monoclinic hafnia, point defect Cu_i, charge +2, spin 1/2, about Ci symmetry, nucleus: Hf with 7 O at 2.02 to 2.29 Å, 3.29 Å from the atom with the most spin, mean of 2 alike by r2SCAN on HSE06 geometries (remark: hardly checked against measurements for such a metal; the isotropic part lacks core polarization) -> isotropic ¹⁷⁷Hf hyperfine coupling a -2.60 MHz, axial ¹⁷⁷Hf hyperfine coupling b (A∥ = a + 2b) 0.07 MHz
ordered Hf0.5Zr0.5O2 in Pc, nearest-neighbor H_i–Vac_O pair, polar orthorhombic phase, Hf and Zr in alternate (001) planes, charge -2, spin 1/2, on the O site with 1 Hf and 2 Zr at a mean 2.11 Å, about C1 symmetry, nucleus: Hf with 7 O at 2.02 to 2.28 Å, 3.39 Å from the atom with the most spin by r2SCAN on HSE06 geometries (remark: hardly checked against measurements for such a metal; the isotropic part lacks core polarization) -> isotropic ¹⁷⁷Hf hyperfine coupling a -6.20 MHz, axial ¹⁷⁷Hf hyperfine coupling b (A∥ = a + 2b) -0.54 MHz